Calculated properties

With DFT-HSE06, we obtain for Cs2RbCo(CN)6 (P21/c) a theoretical smallest direct gap of 6.93 eV and a theoretical band-gap energy (incl. SOC) of 6.90 eV. Calculations on intermetallic MgCrZn4 (No. 216) with DFT-r2SCAN yield an imaginary dielectric function ε2 (interband only) at 0.5 eV of 49, an imaginary dielectric function ε2 (interband only) at 0.75 eV of 49, an imaginary dielectric function ε2 (interband only) at 1 eV of 28, an imaginary dielectric function ε2 (interband only) at 1.25 eV of 25, an imaginary dielectric function ε2 (interband only) at 1.5 eV of 33 and an imaginary dielectric function ε2 (interband only) at 2 eV of 30. With DFT-r2SCAN, we obtain for the strontium lanthanum iridium oxide SrLaIrO6 (No. 163) a La quadrupolar coupling constant CQ (absolute value) of 60.6 MHz, a highest pure quadrupole resonance frequency of lanthanum of 13.0 MHz, an electric field gradient Vzz at O of 5.92 ×10²¹ V/m², a (Vxx − Vyy)/Vzz at the O site of 0.46, an O quadrupolar coupling constant CQ (absolute value) of 3.67 MHz and a highest pure quadrupole resonance frequency of oxygen of 1.06 MHz. Calculations on Na2Cu2ZrSe4 (C2/m) with DFT-r2SCAN yield a mean Bader basin volume V_Bader of Na of 9.9 Å³, a mean Bader basin volume V_Bader of Cu of 13.6 Å³, a mean Bader basin volume V_Bader of Zr of 13.5 Å³ and a mean Bader basin volume V_Bader of Se of 32.0 Å³. Calculations on the barium cobalt fluoride Ba2Co3F10 (No. 12) with r2SCAN+U yield a mean atoms-in-molecules (AIM) charge on Ba of 1.75 e, a mean atoms-in-molecules (AIM) charge on Co of 1.53 e and a mean atoms-in-molecules (AIM) charge on F of -0.81 e. Calculations on intermetallic NbNi9In2 (No. 123) with DFT-r2SCAN yield a net spin moment of 0.06 μ_B/atom. Calculations on the erbium iron boride ErFe2B2 (No. 139) with DFT-r2SCAN yield a μ_Er (excl. 4f moments) of -0.06 μ_B, a μ_Fe (excl. 4f moments) of 1.83 μ_B and a μ_B (excl. 4f moments) of -0.15 μ_B. With r2SCAN+rVV10, we obtain for La4AsSeS2 (No. 10) a ΔEf of -2.28 eV/atom. With DFT-HSE06, we obtain for C7H9ClN4O (No. 2) a theoretical band-gap energy of 4.20 eV. Calculations on the cobalt gold telluride CoAuTe4 (No. 10) with r2SCAN+rVV10 yield a mean atoms-in-molecules (AIM) charge on Co of 0.18 e, a mean atoms-in-molecules (AIM) charge on Au of -0.28 e and a mean atoms-in-molecules (AIM) charge on Te of 0.02 e. With DFT-r2SCAN, we obtain for YSc2RhGa3Ge2 (No. 38) an imaginary dielectric function ε2 (interband only) at 0.5 eV of 26, an imaginary dielectric function ε2 (interband only) at 0.75 eV of 9.5, an imaginary dielectric function ε2 (interband only) at 1 eV of 13, an imaginary dielectric function ε2 (interband only) at 1.25 eV of 19, an imaginary dielectric function ε2 (interband only) at 1.5 eV of 21 and an imaginary dielectric function ε2 (interband only) at 2 eV of 21. With DFT-r2SCAN, we obtain for the lanthanum palladium zinc arsenide La2Pd4ZnAs3 (No. 115) a ΔEf of -0.98 eV/atom.